Calculated properties

| Compound | Case | Method | Shortest bond length Ru-Ru [Å] | Longest bond length Ru-Ru [Å] | Bond length Ru-N (to the adsorbate) [Å] |
|---|---|---|---|---|---|
| bare (0001)-oriented ruthenium surface | surface Ru atom (bonded to 9 Ru, and to N of the adsorbate; 0.1 Å above the adsorbate-free surface's top heavy atom) beside intact adsorbed Zr(NEtMe)4, surface concentration Γ = 0.63 nm⁻² | r2SCAN+rVV10 | 2.65 | 2.88 | 2.22 |